rev-vdW-DF2 run on ZrHf₂S₃Se₃ in Cm, #8 finished: formation energy = -1.54 eV/atom
DFT (PBEsol) run on Ti4Ag3 in I4/mmm finished: formation energy = -0.08 eV/atom
hybrid DFT (HSE06) run on ZrCo₆Si₄ in P-6m2, #187 (remark: doubtful: it includes the strain energy of another functional's geometry) finished: formation energy = -0.39 eV/atom
hybrid DFT (HSE06) run on Ni₃Ti in Pmmn, #59 finished: formation energy = -0.36 eV/atom [expt.: Ni3Ti (P63/mmc): formation enthalpy = -140.3 kJ/mol]
AM05 run on Ni6ZnPb in P-6m2 (remark: doubtful: it includes the strain energy of another functional's geometry) finished: formation energy = 0.06 eV/atom
DFT (LDA) run on Hg2Mg3S4Se in I-4m2 (remark: doubtful: it includes the strain energy of another functional's geometry) finished: formation energy = -0.98 eV/atom
vdW-DF2 run on Ge₃PbC₄ in Pm, #6 (remark: doubtful: it includes the strain energy of another functional's geometry) finished: formation energy = 0.93 eV/atom
DFT (PBEsol) run on Pd₂Co₃Si₅ in C2/m, #12 finished: formation energy = -0.46 eV/atom